the formation of TaF4 and CH3F from TaF5 and CH3 via gas-phase abstraction was studied in ωB97M-V//ωB97X-D3(BJ) (remark: this method missed its lab check on transition metals' reaction enthalpies; strong spin-orbit coupling is left out), where its ΔrH(298 K) equals 108.8 kJ mol⁻¹, its ΔrG(100 °C, 1 bar) equals 102.1 kJ mol⁻¹, its ΔrG(200 °C, 1 bar) equals 100.7 kJ mol⁻¹, its ΔrG(300 °C, 1 bar) equals 99.6 kJ mol⁻¹ and its ΔrG(400 °C, 1 bar) equals 98.7 kJ mol⁻¹.

Within optB88-vdW//rev-vdW-DF2, Ru(CH3)(CO)2* dissociation into Ru(CH3)(CO)* and CO* on Ru(0001) (remark: the same calculation in rev-vdW-DF2 missed its lab check) is found to have a barrier height from the adsorbed reactant to the transition state of 0.24 eV.

Within r²SCAN, an In atom (neighbours O at 2.08, 2.15, 2.17, 2.19, 2.21 and 2.28 Å; nearest metal Ga at 3.00 Å; 4.9 Å from the defect) at an O vacancy (charge +1; the missing O was bonded to 1 In, 1 Ga and 1 Zn; nearest metals Ga at 1.9 Å, In at 2.1 Å, Zn at 2.1 Å, Zn at 3.4 Å and Ga at 3.5 Å) in amorphous 1:2:1 indium-gallium-zinc oxide (remark: a learned potential made the glass; this form is never the stable one in HSE06) is found to have a s contribution to the local spin moment in the PAW sphere of 0.004 electrons, a p-orbital spin population in the atom's PAW sphere of 0.003 electrons and a nd↑ − nd↓ in the atom's PAW sphere of 0.002 electrons.

the gallium–palladium neutral-atom pair in isolation (lowest electronic state found, relative to the separated-atom limit) was studied in scalar-relativistic r2SCAN (remark: not checked against measurements), where its pair interaction energy at an interatomic distance of 0.7 Å equals 642.9 eV, its pair interaction energy at an interatomic distance of 0.8 Å equals 390.4 eV, its pair interaction energy at an interatomic distance of 0.9 Å equals 244.3 eV, its pair interaction energy at an interatomic distance of 1 Å equals 154.6 eV, its pair interaction energy at an interatomic distance of 1.1 Å equals 97.34 eV and its pair interaction energy at an interatomic distance of 1.2 Å equals 59.69 eV.

Within transition-state theory on rev-vdW-DF2//r2SCAN+rVV10, the reaction [C4H10O3Si]H* + Ru(EtCp)2 → [C4H10O3Si]Ru(EtCp)* + EtCpH (Ru(EtCp)2 = bis(ethylcyclopentadienyl)ruthenium) at a full inhibitor layer of butyltrihydroxysilane (bound by Si(nBu)(OH)3 → SiC4H11O3* + ½ H2; 5.6 per nm²), less one molecule per cell, on bare TiN(100) (1.78 nm² cell, gas at 10 Pa) (remark: not checked against measurements; from a constrained structure, not a true saddle; with estimated vibrations) is found to have an Arrhenius parameter Ea for the rate constant from the adsorbed state at 250 °C of 6.13 eV, a log10[k(250 °C)/s⁻¹] for the adsorbed precursor state reacting of -45.6 and a base-10 logarithm of the reactive sticking coefficient, 250 °C of -59.2.

P6_3mc ZnO with a substitutional Ga_Zn concentration of 5.9×10²⁰ cm⁻³ (1.39% of Zn sites) (neutral dopants on a regular lattice, r2SCAN cell of the dopant-free crystal, SOC off) was studied in LAK on r2SCAN geometries (remark: not checked against measurements), where its dopant-induced energy shift of the lowest-lying state split from the valence-band edge equals -0.268 eV, its share of the valence-band-edge spectral weight in the lowest split level equals 11 %, its change in energy with doping of the next-to-lowest level arising from valence band edge splitting equals 0.007 eV and its SW of the 2nd-lowest VBM sublevel equals 86 %.

Within PBE0-D3(BJ), the gas-phase reaction InH2(iPr) → InH2 + iPr (remark: not checked against measurements) is found to have a bond dissociation enthalpy, ΔH_298 of 213.4 kJ mol⁻¹ and an entropy of reaction at 298 K and 1 bar of 164 J/(mol K).

the C54 TiSi2(001) / one sheet of graphene / bcc Mo(110) junction (listed from the bottom up, matched at 7:28:21 surface cells, strained by up to 2.9%, each crystal's close-packed rows turned from the last one's by 7° then 4°, with a the shortest axis and c the longest, taking the sheet's zigzag rows) was studied in r2SCAN+rVV10 (remark: an idealized interface), where its interlayer spacing (between the graphene and the upper Mo) equals 2.42 Å and its shortest C-Mo distance (between the graphene and the upper Mo) equals 2.22 Å.

O vacancy near the amorphous Al2O3/amorphous InGaZnO4 interface (1.6 Å into the amorphous InGaZnO4 from interface 2, total charge 0, reaction: the O vacancy + H2 → 2 H on its cations) was studied in HISS + transition-state theory with a kT/h prefactor (remark: one path at one site in one model; not checked against measurements), where its order of magnitude, log10(k/s⁻¹), of the forward rate with zero-point vibrational energy correction at 125 °C equals -3.7, its order of magnitude, log10(k/s⁻¹), of the forward rate with zero-point vibrational energy correction at 400 °C equals 3.3, its log10 of the ZPE-corrected reverse rate constant in s⁻¹ at 125 °C equals 0.1 and its log10 of the ZPE-corrected reverse rate constant in s⁻¹ at 400 °C equals 5.5.

Within DD-RSH-CAM, Al on Ge's site in α-GeSe (space group Pnma) (remark: a charge may not be stable; this method missed its lab check) is found to have a (+/0) CTL above the VBM of 0.57 eV, a donor ionization energy (+/0) of 0.72 eV, an acceptor ionization energy (0/-) of 0.68 eV and a (0/-) CTL below the CBM of 0.61 eV.

Within r2SCAN+rVV10, a C atom (in C3H9Si; bonded to 3 H and Si) of the adsorbed product of the step SiMe3(NMe2) → SiMe3* + NMe2* on clean Mo(110) surface (adsorption density 0.89 nm⁻²) (remark: the product may have lower forms) is found to have a distance from C to its nearest bonded H neighbour of 1.09 Å, a C-H bond length (max) of 1.10 Å, a C–Si bond length of 1.90 Å and a z − z(top heavy atom of the adsorbate-free surface) of 3.5 Å.

Cl_i in a-In-Ga-Zn-O (In:Ga:Zn = 2:1:2) (at a site where it rests at charge -1 as a chloride ion, with Cl bonded to Zn at 2.62 Å, In at 2.62 Å, Zn at 2.83 Å, Zn at 2.83 Å, Fermi level at the conduction band minimum, against ½Cl2) was studied in r²SCAN (remark: a learned potential made the glass; not checked against measurements; one site in one model), where its formation energy in charge state -1 equals -0.19 eV.